Computed values

MACE-MPA-0 (machine-learned potential) run on Co₃Ni₂Si₁₀ in R-3m, -0.8% biaxial strain parallel to (11-20) finished: energy relative to the unstrained cell = 1.659 meV/atom, mean in-plane stress, positive in tension = -2.562 GPa
DFT-PBEsol run on CaPbZrTiO₆ in Pm, +3% biaxial strain parallel to (010) finished: energy relative to the unstrained cell = 10.64 meV/atom, mean in-plane stress, positive in tension = 3.958 GPa
PBE+D3(BJ) run on Bi₂OSe₂, isolated sheet finished: electron affinity = 4.27 eV
DFT-r2SCAN run on TiVO₄ in C2/c finished: density of states within about 0.4 eV of the Fermi level = 0.306 states/eV per atom, spin polarisation near the Fermi level = 99.36 %, largest spin moment on one atom = 0.985 μB
rev-vdW-DF2 run on Hf₃S₄Se₂ in P-3m1, +2% biaxial strain parallel to (0001) (remark: without LO-TO splitting) finished: highest zone-center phonon frequency = 312 cm⁻¹
DFT-r2SCAN run on L12 trinickel silicide, +1.2% biaxial strain parallel to (111) finished: mean Fermi velocity = 1.700 10⁵ m/s
AM05 run on Y₃Al₂BN₆ in P3m1 finished: hole mass (harmonic mean over directions) = 2.444 m_e
DFT-PBEsol run on ordered Sc₀.₂₅In₀.₅Ga₀.₂₅N in Cm, P = 7.5 GPa finished: volume = 13.5 Å³ per atom
DFT-PBEsol run on YNi₄B in P6/mmm, uniaxially strained by +1.5% along [11-20] finished: density of states within about 0.4 eV of the Fermi level = 0.567 states/eV per atom, energy relative to the unstrained cell = 1.781 meV/atom, uniaxial stress, positive in tension = 3.256 GPa
DFT-r2SCAN run on V4AlTe8 in F-43m finished: net magnetic moment = 0.53 μB per atom
DFT-r2SCAN run on Sn₄C₉Si₃ in P3m1 finished: density of states within about 0.4 eV of the Fermi level = 0.093 states/eV per atom
GFN1-xTB (tight binding) run on CuPt-ordered InP₀.₅As₀.₅ in R3m finished: energy relative to the P3m1 structure = -4.67 meV/atom
GW (G0W0 from PBE) run on AlBN₂ in P-4m2, -2% biaxial strain parallel to (100) finished: calculated band gap = 4.25 eV
DFT-PBE run on TiSi₂O₆ in C2 (remark: doubtful) finished: hole mass (harmonic mean over directions) = 2.661 m_e
DFT-PBEsol run on lithium aluminum selenide in Pna2₁ finished: hole mass (harmonic mean over directions) = 0.700 m_e
DFT-PBE run on Rh₂Co₄Ni in Imm2, -0.8% biaxial strain parallel to (100) finished: volume = 11.9 Å³ per atom
MACE-MPA-0 (machine-learned potential) run on CoTiCu2 in Pmmm finished: formation energy = 0.00 eV per atom
DFT (LDA) run on Cd₃S₂Te in P-3m1 finished: density of states within about 0.2 eV of the Fermi level = 0.190 states/eV per atom
r2SCAN+rVV10 run on NbMoSe₂Te₂ in P3m1 finished: density of states within about 0.2 eV of the Fermi level = 0.511 states/eV per atom
DFT-PBEsol run on Ag₅PS₄I₂ in Amm2, -1% biaxial strain parallel to (001) finished: lattice constant a = 7.360 Å, lattice constant b = 11.10 Å, lattice constant c = 6.735 Å, density = 5.750 g/cm³, mean distance to the nearest neighbour = 2.359 Å, shortest distance from I to its first shell of neighbours = 2.791 Å
DFT-PBEsol run on PbTiO2S in P4/mmm, at 5 GPa finished: lowest optical phonon at the zone centre (negative if imaginary) = -228.0 cm⁻¹
DFT-PBE run on MoRuSe₂Te₂ in P2/m finished: density of states within about 0.2 eV of the Fermi level = 0.460 states/eV per atom
DFT-PBE run on TaWSi₄ in Cmmm finished: volume = 14.2 Å³ per atom
SevenNet-l3i5 (machine-learned potential) run on Ni4AuAgSn4 in Pm finished: bulk modulus = 102 GPa